{"compound": "In₅AlSb₆", "space_group": "Pmm2", "method": "DFT (r2SCAN)", "crystallographic density D_x [g/cm^3]": 5.396, "average nearest-neighbor distance [Å]": 2.781, "a-axis lattice constant [Å]": 4.592, "b-axis length [Å]": 13.78, "unit-cell edge length c [Å]": 6.475, "mean distance d_avg of the 4 nearest atoms from the Sb site [Å]": 2.811}
{"compound": "Cs₃K₂LiSb₂", "space_group": "R3̄m", "method": "DFT (r2SCAN)", "crystallographic density D_x [g/cm^3]": 3.596, "average nearest-neighbor distance [Å]": 3.329, "a-axis lattice constant [Å]": 6.278, "unit-cell edge length c [Å]": 29.52, "mean distance d_avg of the 2 nearest atoms from the Li site [Å]": 2.638}
{"compound": "PtNiAgAl₃", "space_group": "P4mm", "method": "DFT (r2SCAN)", "crystallographic density D_x [g/cm^3]": 8.688, "average nearest-neighbor distance [Å]": 2.585, "a-axis lattice constant [Å]": 2.985, "unit-cell edge length c [Å]": 9.490, "mean distance d_avg of the 14 nearest atoms from the Ag site [Å]": 2.911}
{"compound": "WReS₃Te", "space_group": "P3m1", "method": "r2SCAN+D3(BJ)", "crystallographic density D_x [g/cm^3]": 8.539, "average nearest-neighbor distance [Å]": 2.452, "a-axis lattice constant [Å]": 3.195, "unit-cell edge length c [Å]": 13.06, "mean distance d_avg of the 6 nearest atoms from the W site [Å]": 2.411}
{"compound": "Sc₂AgGa", "space_group": "P4/mmm", "method": "DFT (r2SCAN)", "crystallographic density D_x [g/cm^3]": 5.720, "average nearest-neighbor distance [Å]": 2.933, "a-axis lattice constant [Å]": 4.797, "unit-cell edge length c [Å]": 3.375, "mean distance d_avg of the 8 nearest atoms from the Ag site [Å]": 2.933}
{"compound": "Hf₃CN₂", "space_group": "P6̄2m", "method": "DFT (r2SCAN)", "crystallographic density D_x [g/cm^3]": 12.97, "average nearest-neighbor distance [Å]": 2.314, "a-axis lattice constant [Å]": 5.433, "unit-cell edge length c [Å]": 2.882, "mean distance d_avg of the 6 nearest atoms from the Hf site [Å]": 2.314}
{"compound": "TaWMo₂N₄", "space_group": "Amm2", "method": "DFT (r2SCAN)", "crystallographic density D_x [g/cm^3]": 12.36, "average nearest-neighbor distance [Å]": 2.174, "a-axis lattice constant [Å]": 2.865, "b-axis length [Å]": 5.757, "unit-cell edge length c [Å]": 9.979, "mean distance d_avg of the 6 nearest atoms from the N site [Å]": 2.195}
{"compound": "AgCu2In", "space_group": "Ama2", "method": "DFT (r2SCAN)", "crystallographic density D_x [g/cm^3]": 9.411, "average nearest-neighbor distance [Å]": 2.651, "a-axis lattice constant [Å]": 4.478, "b-axis length [Å]": 9.865, "unit-cell edge length c [Å]": 5.588, "mean distance d_avg of the 12 nearest atoms from the In site [Å]": 2.818}
{"compound": "HfV3Ru4", "space_group": "P4/mmm", "method": "DFT (PBEsol)", "crystallographic density D_x [g/cm^3]": 10.88, "average nearest-neighbor distance [Å]": 2.602, "a-axis lattice constant [Å]": 4.263, "unit-cell edge length c [Å]": 6.177, "mean distance d_avg of the 8 nearest atoms from the Hf site [Å]": 2.697}
{"compound": "Ba₂LuO₃F", "space_group": "P4/nmm", "method": "DFT (r2SCAN)", "crystallographic density D_x [g/cm^3]": 6.827, "average nearest-neighbor distance [Å]": 2.331, "a-axis lattice constant [Å]": 4.289, "unit-cell edge length c [Å]": 13.66, "mean distance d_avg of the 5 nearest atoms from the Lu site [Å]": 2.157}
{"compound": "NiIrCo2", "space_group": "F222", "method": "DFT (r2SCAN)", "crystallographic density D_x [g/cm^3]": 12.94, "average nearest-neighbor distance [Å]": 2.550, "avg. distance from Ir to its 12 NNs [Å]": 2.558, "avg. distance from Ni to its 12 NNs [Å]": 2.558}
{"compound": "InCl₂Br", "space_group": "C2/m", "method": "HSE06+D3", "crystallographic density D_x [g/cm^3]": 3.771, "average nearest-neighbor distance [Å]": 2.570, "a-axis lattice constant [Å]": 6.470, "b-axis length [Å]": 11.59, "unit-cell edge length c [Å]": 6.542, "conventional unit cell angle β [°]": 107.4}